Calculated properties

cubic TaRuCu4 (F-43m) by PBEsol+DMFT -> largest paramagnetic-state d-shell local moment at long times 0.110 Bohr magnetons, maximum short-time (τ = 0) d-shell moment 1.497 Bohr magnetons, mass enhancement m*/m 1.044
tetragonal PtNi3Ge2 (P4mm) by PBEsol+DMFT -> largest paramagnetic-state d-shell local moment at long times 0.032 Bohr magnetons, maximum short-time (τ = 0) d-shell moment 0.982 Bohr magnetons, mass enhancement m*/m 1.218
rhombohedral Pd3Pt2Ni3 (R3m), under 16 GPa by PBEsol+DMFT -> largest paramagnetic-state d-shell local moment at long times 0.492 Bohr magnetons, maximum short-time (τ = 0) d-shell moment 1.059 Bohr magnetons, mass enhancement m*/m 1.881
tetragonal K3CrO8 (I-42m) by PBEsol+DMFT -> largest paramagnetic-state d-shell local moment at long times 1.117 Bohr magnetons, maximum short-time (τ = 0) d-shell moment 1.837 Bohr magnetons
monoclinic NbW2AgAl5 (C2) by PBEsol+DMFT -> largest paramagnetic-state d-shell local moment at long times 0.143 Bohr magnetons, maximum short-time (τ = 0) d-shell moment 1.744 Bohr magnetons, mass enhancement m*/m 1.037
trigonal Mn3Hg3S4Te2 (P3m1) by PBEsol+DMFT -> largest paramagnetic-state d-shell local moment at long times 4.581 Bohr magnetons, maximum short-time (τ = 0) d-shell moment 4.618 Bohr magnetons
Rh4Fe (R-3m), at 4 GPa by PBEsol+DMFT -> largest paramagnetic-state d-shell local moment at long times 2.076 Bohr magnetons, maximum short-time (τ = 0) d-shell moment 2.578 Bohr magnetons
tetragonal SrMoPO2 (P4/mmm), under 8 GPa by PBEsol+DMFT -> largest paramagnetic-state d-shell local moment at long times 0.166 Bohr magnetons, maximum short-time (τ = 0) d-shell moment 1.708 Bohr magnetons, mass enhancement m*/m 1.134